Computed values

- Na2NbSi4O11 (I4/m), (001) surface: r2SCAN (remark: may be polar) surface energy 1.16 J/m2
- YInTe2 (R-3m), carriers: both: HSE06 with spin-orbit coupling where it matters, over all directions mean electron effective mass 0.52 m_e
- SSeZn2 (Pna21, #33): r2SCAN density 4.75 g/cm³, energy above competing phases 8 meV/atom, cohesive energy 3.01 eV/atom
- In3LuO6 (Ia-3, #206): HSE06 computed least direct gap 3.25 eV, computed band gap with spin-orbit coupling 3.19 eV, density 7.66 g/cm³, energy above competing phases 31 meV/atom